β-Ag2Te (space group P21/c), (010) surface, 9.1 Å film | PBE | conduction band minimum below the vacuum level 4.13 eV
N6Nb2TaV3 (space group No. 174) | PET-OMat-S (machine-learned potential) | bulk modulus K 297 GPa
CeGeNi2Si (space group No. 107), (100)-oriented surface, 6.1 Å thick | PET-OMat-S (machine-learned potential) | surface energy per unit area 1.42 J m-2
In2GaAlN4 (space group I-4), Si substituting for In (site 2 of 2), 1 in 8 | SevenNet-0+D3(BJ) (machine-learned potential) | substitution energy E_sub -2.30 eV